DFT results

[transition-state theory on HSE06-D3(BJ)//r2SCAN+rVV10] a-SiO2 slab with 4.1 surface OH per nm², MoO2Cl2 adsorbed on a full inhibitor layer of tris(dimethylamino)(methyl)silane (bound by SiMe(NMe2)3 + H* → SiC5H15N2* + C2H7N; 1.4 per nm²), less one molecule per cell,, 1.45 nm² of surface per supercell (remark: not checked against measurements; one patch of a glass that a learned potential made; the slab has a lower form; with estimated vibrations): Arrhenius parameter Ea of molecular desorption at 400 °C = 0.95 eV, log10 of the rate coefficient for molecular desorption in s⁻¹ at 250 °C = 9.0, log10 of the rate coefficient for molecular desorption in s⁻¹ at 400 °C = 11.1, log10 of the rate coefficient for molecular desorption in s⁻¹ at 550 °C = 12.4
[transition-state theory on rev-vdW-DF2//r2SCAN+rVV10] non-crystalline Si3N4 with 4.3 surface NH2 and 4.3 surface NH per square nanometer, MoO2Cl2 adsorbed on a full inhibitor layer of dichlorodimethylsilane (bound by SiMe2Cl2 + H* → SiC2H6Cl* + HCl; 2.6 per nm²), less one molecule per cell,, 1.16 nm² of surface per supercell (remark: not checked against measurements; one patch of a glass that a learned potential made; the slab has a lower form; with estimated vibrations): Arrhenius parameter Ea of molecular desorption at 400 °C = 0.91 eV, log10 of the rate coefficient for molecular desorption in s⁻¹ at 250 °C = 8.5, log10 of the rate coefficient for molecular desorption in s⁻¹ at 400 °C = 10.4, log10 of the rate coefficient for molecular desorption in s⁻¹ at 550 °C = 11.7